First-principles data

[r2SCAN+rVV10//rev-vdW-DF2] the reaction SiH4* → SiH3* + H* on Si-terminated TaSi2(10-12) precovered with 9.2 Cl per nm², 1.53 nm² cell (remark: the same calculation in rev-vdW-DF2 missed its lab check on clean surfaces' barriers; the layer has a lower arrangement that the search missed; the surface itself rearranges; the layer rearranges into a higher form than its reference, and a lower one may exist; may include a further rebuilding of the surface; the layer is metastable; it binds differently on the clean surface): ΔEa,app (covered − clean), with gas-phase reference states = 1.59 eV
[rev-vdW-DF2] the reaction Si3H8* → SiH3SiH2SiH2* + H* on Si-terminated NbSi2(10-12) precovered with 13.7 Si per nm², 1.53 nm² cell (remark: this method missed its lab check on clean surfaces' barriers; the layer has a lower arrangement that the search missed; it binds differently on the clean surface): ΔEa,app (covered − clean), with gas-phase reference states = 1.60 eV
[rev-vdW-DF2] reaction Ni(tmeda)Cl2* → NiCl2* + tmeda* on Ni/Si-terminated NiSi(111) precovered with 2.6 Si per nm², 1.54 nm² cell, tmeda: tetramethylethylenediamine (remark: this method missed its lab check on clean surfaces' barriers; the saddle has no imaginary mode on a rigid slab; the surface itself rearranges; the clean surface's value is doubtful; DFT didn't follow the whole path; further bonds break past the saddle; it binds differently on the clean surface): ΔEa,app (covered − clean), with gas-phase reference states = 0.62 eV
[RPBE//rev-vdW-DF2] reaction Mo(C6H6)2* → Mo(cyclo[CCHCHCHCHCH])(C6H6)* + H* on Mo(321) precovered with 10.8 O per nm², 1.67 nm² cell (remark: the clean surface was searched harder than the layer; it binds differently on the clean surface): ΔEa,app (covered − clean), with gas-phase reference states = 2.78 eV
[optB88-vdW//rev-vdW-DF2] elementary step SiH2I2* → SiHI2* + H* on the Co/Si-terminated CoSi(100) surface precovered by 0.6 iPr-dad nm⁻², 1.56 nm² cell, iPr-dad: 1,4-diisopropyl-1,4-diazabutadiene (remark: the same calculation in rev-vdW-DF2 missed its lab check on clean surfaces' barriers; the clean surface's value is doubtful; the clean surface's cell may differ in width): ΔEa,app (covered − clean), with gas-phase reference states = -0.45 eV
[rev-vdW-DF2] reaction Ru(CH2CHCH2)2(cod)* + H* → Ru(CH2CHCH2)(cod)* + CH3CHCH2* on Ru(0001) precovered with 10.1 H per nm², 1.59 nm² cell, cod: 1,5-cyclooctadiene (remark: this method missed its lab check on clean surfaces' barriers; the search may have missed a lower arrangement of the layer; only an estimate, as no saddle converged; the clean surface's cell may differ in width): ΔEa,app (covered − clean), with gas-phase reference states = 0.35 eV
[optB88-vdW//rev-vdW-DF2] reaction Mo((CH3)3CN)2(N(CH3)2)2* → Mo((CH3)3CN)2(CH3NCH2)(N(CH3)2)* + H* on Si-terminated tetragonal MoSi2(112) precovered with 4.8 Cl per nm², 1.65 nm² cell (remark: the same calculation in rev-vdW-DF2 missed its lab check on clean surfaces' barriers; the surface itself rearranges; the layer rearranges into a higher form than its reference, and a lower one may exist; it binds differently on the clean surface): ΔEa,app (covered − clean), with gas-phase reference states = 1.50 eV
[rev-vdW-DF2] reaction Ni(CH2CHCH2)2* → Ni(CH2CHCH2)* + CH2CHCH2* on Ni-terminated δ-Ni2Si(100) (axes b < a < c) precovered with 4.8 I per nm², 1.05 nm² cell (remark: this method missed its lab check on clean surfaces' barriers; the layer rearranges into a higher form than its reference, and a lower one may exist; it binds differently on the clean surface): ΔEa,app (covered − clean), with gas-phase reference states = 1.95 eV
[RPBE//rev-vdW-DF2] reaction Rh(EtCp)(cod)* → Rh(cyclo[CH2CH2CHCHCH2CHCHCH])(EtCp)* + H* on Rh(211) precovered with 7.9 NH per nm², 1.78 nm² cell, cod: 1,5-cyclooctadiene (remark: it binds differently on the clean surface): ΔEa,app (covered − clean), with gas-phase reference states = 1.24 eV
[RPBE//rev-vdW-DF2] reaction Si2H6* + Cl* → SiH3SiH2* + HCl* on Si-terminated IrSi(011) (axes b < a < c) precovered with 8.9 Cl per nm², 1.57 nm² cell (remark: it binds differently on the clean surface): ΔEa,app (covered − clean), with gas-phase reference states = 2.31 eV
[rev-vdW-DF2] SiH2Cl2* → SiHCl2* + H* over Si-terminated CoSi2(111) in the presence of 1.8 PF3 per nm², 1.12 nm² cell (remark: this method missed its lab check on clean surfaces' barriers; the clean surface's value is doubtful): ΔEa,app (covered − clean), with gas-phase reference states = 0.17 eV
[r2SCAN+rVV10//rev-vdW-DF2] CH3CH2OH* → CH3CHOH* + H* on acac-precovered Ir(111) (3.1 acac/nm²), 1.61 nm² cell, acac: acetylacetonate (remark: the same calculation in rev-vdW-DF2 missed its lab check on clean surfaces' barriers; the layer has a lower arrangement that the search missed; the search may have missed a lower arrangement of the layer; the clean surface's cell may differ in width): ΔEa,app (covered − clean), with gas-phase reference states = 0.53 eV
[r2SCAN+rVV10//rev-vdW-DF2] reaction OH* → H* + O* on Ru/Si-terminated CsCl-type RuSi(110) precovered with 10.3 O per nm², 0.97 nm² cell (remark: the same calculation in rev-vdW-DF2 missed its lab check on clean surfaces' barriers; the layer has a lower arrangement that the search missed; the surface itself rearranges; counts from the reactant's rearranged layer; may include a further rebuilding of the surface; the barrier may be too low, as DFT didn't follow the whole path): ΔEa,app (covered − clean), with gas-phase reference states = -0.68 eV
[r2SCAN+rVV10//rev-vdW-DF2] AlCl3* → AlCl2* + Cl* over Al-terminated Al3Ti(110) in the presence of 8.6 CH3 per nm², 1.4 nm² cell (remark: the same calculation in rev-vdW-DF2 missed its lab check on clean surfaces' barriers; the layer has a lower arrangement that the search missed; the barrier may be far too high, as the path may not begin at the reactant's lowest pose; the surface itself rearranges; counts from the reactant's rearranged layer; the top may be too high, as its layer is in a higher form than the reactant's; the layer is metastable; only an estimate, as no saddle converged; it binds differently on the clean surface): ΔEa,app (covered − clean), with gas-phase reference states = 2.95 eV
[optB88-vdW//rev-vdW-DF2] reaction Ru(tmm)(CO)3* → Ru(CH2C(CH)CH2)(CO)3* + H* on Al-terminated RuAl(100) precovered with 22.3 Ru per nm², 1.61 nm² cell, tmm: trimethylenemethane (remark: the same calculation in rev-vdW-DF2 missed its lab check on clean surfaces' barriers; the program warned about an electronic state; the search may have missed a lower arrangement of the layer; it binds differently on the clean surface): ΔEa,app (covered − clean), with gas-phase reference states = -4.32 eV
[optB88-vdW//rev-vdW-DF2] HCO* → CH* + O* on C-precovered, Si-terminated Mo3Si(110) (11.1 C/nm²), 1.35 nm² cell (remark: the same calculation in rev-vdW-DF2 missed its lab check on clean surfaces' barriers; the layer has a lower arrangement that the search missed; the surface itself rearranges; counts from the reactant's rearranged layer; may include a further rebuilding of the surface): ΔEa,app (covered − clean), with gas-phase reference states = -0.16 eV